Computed values

MgFeF4 (Cmmm), (100) surface, 10.0 Å film | HSEsol | theoretical band gap 2.25 eV
CsNa₂BO₃(100) (Pmmn, no. 59), film 11.7 angstroms in thickness | DFT (PBE) | electron affinity 1.78 eV
NbWSe₄ (Pmmn, no. 59), nanosheet, 2-layer stack | PBE+D3(BJ) | theoretical band gap 0.00 eV
Mg₃ZnS₄(110) (P4/mmm, no. 123), film 12.7 angstroms in thickness | DFT (LDA) | ionization potential 5.39 eV
hP12-WB₂ (P6₃/mmc, no. 194), neutral B vacancy (V_B) (site 1 of 3), B-rich case, periodic cell with 48 atoms | PET-MAD-S 1.6 (machine-learned potential) | formation energy 2.58 eV
AgCuAl(100) (I4mm, no. 107), film 14.2 angstroms in thickness | DFT (PBE) | mean distance to the nearest neighbour 2.602 Å | distance between the film's outermost nuclei 12.93 Å | shortest distance between two atoms 2.469 Å
Mg₅Se₂Te₃(100) (C2/m, no. 12), film 4.6 angstroms in thickness | DFT (PBE) | electron affinity 3.96 eV
bcc Nb | DFT (r2SCAN) | lattice constant a 3.303 Å [expt.: a = 3.3 Å (cubic)]
HfZrN2O (Cm), neutral Hf vacancy (site 1 of 3), 30-atom cell | HSE06@PBE (remark: doubtful) | theoretical widest gap near the Fermi level 1.520 eV
HfTiO₄(001) (P2/c, no. 13), film 7.6 angstroms in thickness | PBEsol0 | electron affinity 3.19 eV
Al₂Cu (P3̄m1, no. 164), Si incorporated on the Al sublattice (Si_Al), 1 of 18 replaced | DFT (PBE) | density of states within about 0.4 eV of the Fermi level 0.272 states/eV per atom
BAs (P6̄m2, no. 187), nanosheet, 2-layer stack | HSE06@PBE | electron affinity 4.08 eV
V₂CO₂ (I4̄m2, no. 119), nanosheet, 3-layer stack | PBE+U | density of states within about 0.2 eV of the Fermi level 0.161 states/eV per atom | spin polarisation near the Fermi level 71.20 % | largest spin moment on one atom 1.070 μB
Sr2CuO3 (Immm), neutral Sr vacancy, 30-atom cell, from the pure elements | MACE-MPA-0 (machine-learned potential) | formation energy 5.57 eV
AgCuF₄(001) (P2₁/c, no. 14), film 11.4 angstroms in thickness | DFT (PBE) | surface energy 0.11 J/m²
Ga₃P₂As (I4̄m2, no. 119) | PET-OMat-S (machine-learned potential) | volume 21.8 Å³ per atom
SnGeSi₄N₈ (Pm, no. 6) | DFT (PBEsol) | theoretical widest gap near the Fermi level 2.744 eV | theoretical gap between filled and empty levels 2.744 eV
SnGeS₂Se₂ (Pm, no. 6), nanosheet, 2-layer stack | DFT (LDA) (remark: doubtful) | electron affinity 5.79 eV
BiSbSeTe₂ (C2/m, no. 12), nanosheet, 1 ML | HSE06@PBE | theoretical smallest direct gap 1.455 eV
Ti₂CN(112̄0) (R3̄m, no. 166), film 6.0 angstroms in thickness | r2SCAN+D3(BJ)-ATM | work function 3.60 eV
Li₃As(112̄0) (P6/mmm, no. 191), film 6.8 angstroms in thickness | PBE+D3(BJ) | surface energy 0.81 J/m²
tetragonal SrTiO₃(100) (I4/mcm, no. 140), film 11.1 angstroms in thickness | CHGNet 0.3.0 (machine-learned potential) | surface energy 0.78 J/m²
SrCaPCl(110) (P4/mmm, no. 123), film 15.2 angstroms in thickness | hybrid DFT (HSE06) | theoretical band gap 1.38 eV
Mg₃Zn₂O₅ (C2/m, no. 12) | PBE+U (remark: doubtful) | hole mass (harmonic mean over directions) 1.194 m_e